Simulation summary

Crystal	System	Method	Remark	Zr 3d5/2 BE (vs. E_vac of the adsorbate-free surface, one-point calibration to experiment) [eV]
bare monoclinic HfO2(-111)	Zr atom (in Cl3Zr; bonded to 3 Cl, and to 2 O of the surface) of the adsorbed product of the step ZrCl4 → ZrCl3* + Cl*, coverage 0.76 per nm²	PBEsol ΔSCF on r²SCAN+rVV10 geometries	its lab check passed, but had no case like this; its calibration, in a metal, may not carry over; the product may have lower forms; less sure for a transition metal in a compound	187.19
clean monoclinic ZrO₂(1̄11) surface	surface Zr atom (bonded to 6 O, and to N of the adsorbate; 1.0 Å below the adsorbate-free surface's top heavy atom; one of 3 alike) beside intact adsorbed ZrCp(NMe2)3, surface concentration Γ = 0.75 nm⁻²	r²SCAN ΔSCF on r²SCAN+rVV10 geometries	its lab check passed, but had no case like this; its calibration, in a metal, may not carry over; less sure for a transition metal in a compound	186.71
dehydrated a-SiO₂ surface carrying free OH groups (1.4 per nm²) alongside strained, exposed Si atoms	Zr atom (bonded to 4 N, and to O of the surface) of intact adsorbed Zr(NEtMe)4, surface concentration Γ = 0.69 nm⁻²	HSE06 ΔSCF on r²SCAN+rVV10 geometries	its lab check passed, but had no case like this; one small patch, and a learned potential made the glass; the surface is metastable, as it has a lower form; its calibration, in a metal, may not carry over; at best metastable, as a reacted form is lower; less sure for a transition metal in a compound	186.18